According to MACE-MPA-0 (machine-learned potential), Pt6AlGe (I-42m, no. 121) has an E_f of -0.5 eV/atom.